Simulation summary

Within DFT (r2SCAN), the (311) facet of Nb1 Ru3 Ta2 [Pmma, #51] is found to have a γ_surf of 2.3 J m-2.
The (111) facet of As3 Si1 Ti2 [P-4m2, #115] was studied in DFT (r2SCAN), where its γ_surf equals 1.1 J m-2.